Co(0001) with an adlayer of I atoms, 0.85 nm² cell / rev-vdW-DF2 / work function of the adsorbate-covered surface at 4.7 per nm²: 4.55 eV / average Bader charge per adsorbate at a coverage of 4.7 nm⁻²: -0.25 e / work function of the adsorbate-covered surface at 5.9 per nm²: 4.60 eV / average Bader charge per adsorbate at a coverage of 5.9 nm⁻²: -0.25 e / work function of the adsorbate-covered surface at 7.1 per nm²: 4.56 eV / average Bader charge per adsorbate at a coverage of 7.1 nm⁻²: -0.24 e
amorphous In-Ga-Zn-O (In:Ga:Zn = 1:1:2), Zn atom (neighbours O at 1.94, 1.97 and 2.09 Å; H at 1.67 Å; nearest metal Zn at 2.63 Å; 1.67 Å from the defect) at an O vacancy holding one H (charge +1; as H on metal; the missing O was bonded to 1 In and 2 Zn; nearest metals Zn at 1.8 Å, Zn at 1.9 Å, In at 2.8 Å, Zn at 2.8 Å and Zn at 3.3 Å) / r2SCAN (remark: not checked against measurements; a learned potential made the glass; without the cell's charged background, about 0.2 eV higher per unit of positive charge; with the core hole its sign may differ) / initial-state contribution to the Zn 1s binding energy shift from the average over Zn atoms in the defect-free film: 0.62 eV / initial-state Zn 1s core-level binding energy shift relative to the same atom in the defect-free structure: 0.70 eV
rock salt Al0.67Sc0.33N with compensating vacancies on 2.08% of the cation sites and compensating vacancies on 2.08% of the N sites, stress-free, one quasi-random Al31Sc16N47 cell / r2SCAN (remark: the same calculation in HSE06 missed its lab check) / computed electronic band gap (counting any defect levels): 1.86 eV
hexagonal ZnO (P63mc) with Sc substituting for 2.78% of the Zn atoms (1.2×10²¹ cm⁻³), periodic array of neutral dopants, at the undoped r2SCAN lattice, no spin-orbit coupling / HSE06 on r2SCAN geometries (remark: not checked against measurements) / Ω_cell × rms electron–dopant matrix element Mkk′ for k and k′ 0.60 Å⁻¹ apart at 1.05 eV from the band edge: 18 eV Å³
first intermediate in the aqueous cleavage of the Si-N bond of Si(OH)3-NHSiH3 (a cluster model of silicon nitride) by water (helped by ethylenediamine), 3 further explicit waters, etchant at 1 mol/L, associative path; at this point: adduct / ωB97M-V/SMD//B3LYP-D4 / Wiberg bond order (WBO) of the silicon–nitrogen bond to the leaving group: 0.68 / partial charge on the central Si from IAO population analysis: 1.80 e / q_IAO(leaving N): -1.17 e
gas-phase reaction Ta(vinyl)F4 → TaHF4 + C2H2 / ωB97M(2)//PBE0-D3(BJ) (remark: not checked against measurements) / ΔH‡ (298 K), one step: 197.5 kJ mol⁻¹
layered h-Al0.75Sc0.25N (constrained flat) doped with 4.17 cat.% Mg and with O on 4.17% of the anion sites, stress-free, one quasi-random Al34Sc12Mg2N46O2 cell / r2SCAN+rVV10 / ECN of Al: 4.5 / mean bond length of aluminum atoms: 1.965 Å / ECN of Sc: 4.9 / mean bond length of scandium atoms: 2.101 Å / ECN of Mg: 4.8 / mean bond length of magnesium atoms: 2.071 Å
underdense amorphous InGaZnO4 of density 5.24 g/cm³, O atom (bonded to 1 In and 2 Ga at 1.86 to 2.03 Å), defect-free, quenched sample 4 / LAK on r2SCAN geometries (remark: such values missed their lab check; a learned potential made the glass) / ¹⁷O NMR quadrupolar coupling parameter C_Q: 4.77 MHz
bare Cu(100), ordered monolayer of the phosphonic acid C8H19O3P (R-PO(OH)2 → RPO3* + H2, R = octyl), 3.94 molecules per nm², 1 per cell / rev-vdW-DF2 / N_gauche in the tails: 0 per cell / mean molecule–substrate bond count: 4 per molecule / average O–Cu bond length (molecule–surface): 1.96 Å
Mo (110), bare, inhibitor layer of trichloro(propyl)silane (bound by Si(nPr)Cl3 → SiC3H7* + 3 Cl*), 1.54 nm² cell, 0.7 molecules per nm² / r2SCAN+rVV10 (remark: the first product reacted further) / electron work function: 4.30 eV
gas-phase reaction Si(CH3)3(OH) → Si(CH2)(CH3)2(OH) + H / a collision-limit estimate on ωB97M-V//PBE0-D3(BJ) with Lindemann falloff (remark: not checked against measurements) / lg(k_upper / s⁻¹) at 300 °C, 100 Pa of N2: -21.4
gaseous Mo(NH2)(OH)F4 / ωB97X-D3(BJ) / magnitude of the dipole moment: 3.71 D